First-principles data

Crystal & Symmetry & System & Theory & Remark & Top optical phonon [cm-1] \\
\hline
Sn4Ge7Si & P3m1 & - & DFT-r2SCAN & without LO-TO splitting & 363 \\
CdLu3N & Pm-3m & - & DFT-PBEsol & without LO-TO splitting & 382 \\
Pb4SnS4Se & R-3m & under biaxial strain of -1% in the (0001) plane & PET-MAD-S 1.6 (machine-learned potential) & without LO-TO splitting & 254 \\
Na2Ba2BiSb & P-4m2 & - & PET-MAD-S 1.6 (machine-learned potential) & without LO-TO splitting & 153 \\
KSrRhH6 & F-43m & under biaxial strain of +1% in the (110) plane & DFT-PBEsol & without LO-TO splitting & 1879 \\
InGa5BP7 & R3m & - & GFN1-xTB (tight binding) & without LO-TO splitting & 648 \\
As2Se3 & C2/m & uniaxial strain ∥ [010]: -1% & HSE06+D3(BJ) & without LO-TO splitting & 265 \\
RhCuTe4 & P2/m & +1.6% strain along the [100] axis, no transverse cell relaxation & DFT-r2SCAN & without LO-TO splitting & 227 \\